Computed values

DFT (r2SCAN) run on Au2Pt3Mg3B (C2/m, monoclinic) finished: magnetization M = 0.00 μB/atom
DFT (r2SCAN) run on Sr3BaTe2Se2 (R-3m, rhombohedral) finished: density = 4.73 g/cm³, signed distance to the hull of all other phases (positive above) = 28 meV per atom, cohesive energy of the solid = 4.33 eV atom⁻¹
hybrid DFT (HSE06) run on Ti11PdO24 (C222, orthorhombic) finished: E_form = -2.94 eV atom⁻¹
DFT (r2SCAN) run on Pd4Rh2Co3 (R-3m, rhombohedral) finished: density = 11.02 g/cm³, signed distance to the hull of all other phases (positive above) = 40 meV per atom, cohesive energy of the solid = 4.59 eV atom⁻¹, electronic DOS g(EF) = 0.80 per eV per atom
r²SCAN+D4 run on Ge3Sb2Se6 (C2/m, monoclinic) finished: magnetization M = 0.00 μB/atom
DFT (r2SCAN) run on LiZrTiTaC2S2 (R-3m) finished: theoretical Eg = 0.00 eV
r²SCAN+U run on WZn2O4 (C2/c, monoclinic) finished: theoretical Eg (direct) = 1.50 eV
r²SCAN+rVV10 run on AgBeAlTe3 (Cm) finished: magnetization M = 0.00 μB/atom
DFT (r2SCAN) run on wolframite-type gallium orthotantalate finished: average volume per atom = 10.6 Å³ per atom
DFT (r2SCAN) run on Ru5Sc2YSi (R-3m, rhombohedral) (remark: the magnetic order is undecided) finished: maximum magnetic moment on an individual atom = 0.73 μB, net magnetization = 0.00 T, absolute value of the spin polarization at EF = 0.00 %, energy of the lowest non-ferromagnetic order relative to the ferromagnetic state = -1 meV per magnetic atom
hybrid DFT (HSE06) run on Zn2NBr (Pnma, orthorhombic) finished: magnetization M = 0.00 μB/atom
DFT (r2SCAN) run on CuLuSe2 (C2/m, monoclinic), (100) facet finished: surface energy σ = 0.28 J/m2
DFT (r2SCAN) run on Ag3YSi2O7 (P63/m, hexagonal) finished: E_form = -2.21 eV atom⁻¹
DFT (r2SCAN) run on Hg4Ti3B4 (P-3m1, trigonal), (0001) facet finished: work function = 4.53 eV
DFT (r2SCAN) run on CoSc3 (Pnma, orthorhombic) finished: density = 3.99 g/cm³, signed distance to the hull of all other phases (positive above) = 19 meV per atom, cohesive energy of the solid = 4.33 eV atom⁻¹, electronic DOS g(EF) = 0.99 per eV per atom
DFT (r2SCAN) run on Ni4LaSi (Cmmm, orthorhombic), (130) facet, no spin finished: surface energy σ = 1.74 J/m2